| Crystal | Functional | Y-O distance (new bond in the first product) [Å] | Y-O Mayer bond order (new bond in the first product) | Hirshfeld charge on the Y in the first product [e] | H-Cl distance (new bond in the second product) [Å] | H-Cl Mayer bond order (new bond in the second product) |
|---|---|---|---|---|---|---|
| gas-phase conversion of YCl3 to Y(CH3O)Cl2 via protonolysis by CH3OH with release of HCl | ωB97X-D3(BJ) | 1.98 | 0.95 | 0.91 | 1.28 | 0.99 |